Simulation summary

LDA+U run on RhAlLi2O4 in P2/m, monoclinic finished: calculated direct band gap = 1.453 eV
HSE06+D3(BJ) run on ZrSn2S3Se3 in P3m1, trigonal, at 2 GPa finished: calculated direct band gap = 1.506 eV
HSE run on LaAg5Ba2Se5S in Cm, monoclinic, (010) plane strained biaxially by -1% finished: calculated direct band gap = 2.225 eV
LDA run on Al2BP3 in P3m1, trigonal finished: calculated direct band gap = 1.258 eV
r²SCAN run on Hf2CaSrO6 in Imm2, orthorhombic finished: calculated direct band gap = 4.703 eV
LDA run on InKO2 in P6_3/mmc, hexagonal finished: calculated direct band gap = 2.193 eV
HSE run on anatase TiO2 in I4_1/amd, tetragonal, (001) plane strained biaxially by -0.8% finished: calculated direct band gap = 3.976 eV; vs experiment: unstrained TiO2 (anatase, I41/amd): smallest direct gap = 3.5 eV
HSE06+D3(BJ) run on ScSb3STe5 in Pm, monoclinic finished: calculated direct band gap = 0.889 eV, reciprocal of the direction-averaged inverse hole effective mass = 0.144 mₑ
AM05 run on TiLiNO in Pmmn, orthorhombic finished: calculated direct band gap = 1.074 eV
revM11 run on pyrite-type PbO2 in Pa-3, cubic finished: calculated direct band gap = 4.093 eV
HSE run on Mg2C in Fm-3m finished: calculated direct band gap = 2.337 eV
HSE run on SrO2 in Immm, orthorhombic, with the lattice vectors of CaO2 finished: calculated direct band gap = 4.486 eV
HSE run on ZnMg4Se5 in R3m, rhombohedral, with the lattice vectors of Mg4ZnS5 finished: calculated direct band gap = 3.623 eV
HSE12 run on MoSeTe in R3m, +3% biaxial strain in the (0001) plane, other dimensions held finished: calculated direct band gap = 1.550 eV
PBEsol+D3 run on Al4SrBaS4Se4 in C222, orthorhombic, at 4 GPa finished: calculated direct band gap = 3.175 eV
MS0 run on V2InLuO8 in I-4m2, tetragonal finished: calculated direct band gap = 3.045 eV